We ran HISS+SOC on the titanium tantalum thallium carbide Ti3TaTl2C2 (P3m1) and found that its electronic density of states near the Fermi level (within about 0.2 eV) is 0.235 states/eV per atom.